Computed values

Task: estimate the DFT (LDA) result for BaTiF₆ (Fm-3m).
Answer: Poisson's ratio (Hill average) 0.371

Task: estimate the rVV10 result for Mg₂V₂IBr₇ (Cm) (remark: not the ground state).
Answer: Poisson's ratio (Hill average) 0.278

Q: What does DFT-HSE06 give for YAu₅ (F-43m)?
A: The Poisson's ratio (Hill average) is 0.436, the longitudinal speed of sound in a polycrystal is 3.122 km/s, the transverse speed of sound in a polycrystal is 1.052 km/s and the elastic Debye temperature is 132.4 K.

Q: What does DFT-HSE06 give for V₆IrAl (Pm-3)?
A: The Poisson's ratio (Hill average) is 0.323, the longitudinal speed of sound in a polycrystal is 6.523 km/s, the transverse speed of sound in a polycrystal is 3.335 km/s and the elastic Debye temperature is 469.8 K.

Q: What does DFT-PBEsol give for TiRhPdCu (Pmmm)?
A: The Poisson's ratio (Hill average) is 0.303, the longitudinal speed of sound in a polycrystal is 5.850 km/s, the transverse speed of sound in a polycrystal is 3.112 km/s and the elastic Debye temperature is 435.1 K.

Task: estimate the DFT-PBEsol result for Rb₂CaMgF₆ (Fm-3m).
Answer: Poisson's ratio (Hill average) 0.260, longitudinal speed of sound in a polycrystal 5.339 km/s, transverse speed of sound in a polycrystal 3.040 km/s and elastic Debye temperature 406.1 K

Q: What does DFT-PBEsol give for MgNbAl₄ (F-43m)?
A: The Poisson's ratio (Hill average) is 0.233, the longitudinal speed of sound in a polycrystal is 7.245 km/s, the transverse speed of sound in a polycrystal is 4.277 km/s and the elastic Debye temperature is 553.1 K.

Task: estimate the DFT (LDA) result for rocksalt CaTe (Fm-3m).
Answer: Poisson's ratio (Hill average) 0.243, longitudinal speed of sound in a polycrystal 4.194 km/s, transverse speed of sound in a polycrystal 2.443 km/s and elastic Debye temperature 259.3 K

Q: What does DFT-PBEsol give for Sr₂NiCuAs₂ (P-6m2)?
A: The Poisson's ratio (Hill average) is 0.255, the longitudinal speed of sound in a polycrystal is 4.651 km/s, the transverse speed of sound in a polycrystal is 2.667 km/s and the elastic Debye temperature is 318.1 K.

Q: What does DFT-HSE06 give for Ba2AlNbO6 (Fm-3m)?
A: The Poisson's ratio (Hill average) is 0.253, the longitudinal speed of sound in a polycrystal is 6.966 km/s, the transverse speed of sound in a polycrystal is 4.004 km/s and the elastic Debye temperature is 569.6 K.

Task: estimate the DFT-PBEsol result for TlPF6 (R-3) (remark: doubtful: two programs disagree under PBEsol).
Answer: Poisson's ratio (Hill average) 0.315

Q: What does DFT-HSE06 give for Ga₄AsBi₃ (P-43m)?
A: The Poisson's ratio (Hill average) is 0.248, the longitudinal speed of sound in a polycrystal is 3.544 km/s, the transverse speed of sound in a polycrystal is 2.052 km/s and the elastic Debye temperature is 219.3 K.

Q: What does vdW-DF3-opt1 give for NaLi₃HfS₄ (P-43m)?
A: The Poisson's ratio (Hill average) is 0.355, the longitudinal speed of sound in a polycrystal is 3.567 km/s, the transverse speed of sound in a polycrystal is 1.692 km/s and the elastic Debye temperature is 197.2 K.

Task: estimate the DFT-PBEsol result for low quartz (SiO₂) (remark: doubtful).
Answer: Poisson's ratio (Hill average) 0.038
In experiments on it, the Poisson's ratio is 0.077 (quartz, single crystal, isotropic average).

Q: What does DFT-PBEsol give for TaPt₂ (Immm)?
A: The Poisson's ratio (Hill average) is 0.312, the longitudinal speed of sound in a polycrystal is 4.686 km/s, the transverse speed of sound in a polycrystal is 2.448 km/s and the elastic Debye temperature is 326.6 K.

Q: What does DFT-r2SCAN give for pyrite-type RuTe₂ (at 2 GPa)?
A: The Poisson's ratio (Hill average) is 0.223, the longitudinal speed of sound in a polycrystal is 5.256 km/s, the transverse speed of sound in a polycrystal is 3.137 km/s and the elastic Debye temperature is 369.4 K.

Task: estimate the DFT-PBEsol result for ScIrRh₆ (Fm-3m).
Answer: Poisson's ratio (Hill average) 0.255, longitudinal speed of sound in a polycrystal 6.129 km/s, transverse speed of sound in a polycrystal 3.516 km/s and elastic Debye temperature 483.1 K

Task: estimate the DFT-PBEsol result for HfAuIn (F-43m).
Answer: Poisson's ratio (Hill average) 0.300, longitudinal speed of sound in a polycrystal 4.040 km/s, transverse speed of sound in a polycrystal 2.158 km/s and elastic Debye temperature 257.1 K

Q: What does DFT (LDA) give for rocksalt CaO?
A: The Poisson's ratio (Hill average) is 0.225, the longitudinal speed of sound in a polycrystal is 8.298 km/s, the transverse speed of sound in a polycrystal is 4.942 km/s and the elastic Debye temperature is 691.6 K.
Measurements on CaO (Fm-3m) find a Poisson's ratio of 0.212 (rock salt, 298 K, Hill average of single-crystal constants, ultrasonic pulse), a longitudinal speed of sound of 7.945 km/s (lime, polycrystal, 298 K, 98% dense, ultrasonic interferometry), a transverse speed of sound of 4.812 km/s (lime, polycrystal, 298 K, 98% dense, ultrasonic interferometry) and a Debye temperature of 654 K (lime, from elastic constants).

Task: estimate the PBEsol+U+D3(BJ)-ATM result for Mg₆ZrO₈ (Fm-3m).
Answer: Poisson's ratio (Hill average) 0.211, longitudinal speed of sound in a polycrystal 8.269 km/s, transverse speed of sound in a polycrystal 5.005 km/s and elastic Debye temperature 756.9 K

Task: estimate the DFT-PBEsol result for Cu₃GeN (Pm-3m).
Answer: Poisson's ratio (Hill average) 0.414, longitudinal speed of sound in a polycrystal 4.892 km/s, transverse speed of sound in a polycrystal 1.873 km/s and elastic Debye temperature 274.9 K

Q: What does DFT-r2SCAN give for MgYPd₄ (F-43m)?
A: The Poisson's ratio (Hill average) is 0.340, the longitudinal speed of sound in a polycrystal is 4.791 km/s, the transverse speed of sound in a polycrystal is 2.361 km/s and the elastic Debye temperature is 302.7 K.

Task: estimate the DFT-HSE06 result for Ti₃ZnC (Pm-3m).
Answer: Poisson's ratio (Hill average) 0.197, longitudinal speed of sound in a polycrystal 8.036 km/s, transverse speed of sound in a polycrystal 4.935 km/s and elastic Debye temperature 670.3 K

Q: What does DFT-PBEsol give for Sr₂NiCuP₂ (P-6m2)?
A: The Poisson's ratio (Hill average) is 0.252, the longitudinal speed of sound in a polycrystal is 5.352 km/s, the transverse speed of sound in a polycrystal is 3.082 km/s and the elastic Debye temperature is 377.4 K.